Computed values

| formula | symmetry | expt. | theory | result |
|---|---|---|---|---|
| CsRh4GeSiAs | P4/nmm, #129 | - | r2SCAN | calculated density 7.25 g cm⁻³; E_compound − E_competing phases 29 meV atom⁻¹; N(E_F) 0.51 per eV per atom |
| DyRuBeSi | P21/m | - | r2SCAN | calculated density 7.73 g cm⁻³; N(E_F) 0.552 per eV per atom |
| ordered Cs0.5RbK0.5TeO3 | P-3, #147 | - | r2SCAN+rVV10 | calculated density 4.38 g cm⁻³; E_compound − E_competing phases 23 meV atom⁻¹; cohesive energy 3.76 eV per atom |
| NbGe2 | Cccm, #66 | NbGe2 (CrSi2 type, P6222): density 8.2 g/cm³ (x-ray density) | r2SCAN | calculated density 8.13 g cm⁻³; E_compound − E_competing phases 87 meV atom⁻¹; cohesive energy 4.97 eV per atom; N(E_F) 0.49 per eV per atom |
| Ge2MoO6 | Pbcn | - | r2SCAN+U | calculated density 6.30 g cm⁻³; E_compound − E_competing phases 41 meV atom⁻¹ |
| KYSiS4 | P21, #4 | - | r2SCAN | calculated density 2.72 g cm⁻³; E_compound − E_competing phases -38 meV atom⁻¹; cohesive energy 4.71 eV per atom |
| Ba2Bi2O5 | P-3 | - | r2SCAN+rVV10 | calculated density 5.27 g cm⁻³; E_compound − E_competing phases 120 meV atom⁻¹; cohesive energy 4.68 eV per atom |
| KTi6C4O4 | P21/m, #11 | - | r2SCAN | calculated density 4.05 g cm⁻³; cohesive energy 6.66 eV per atom; N(E_F) 0.126 per eV per atom |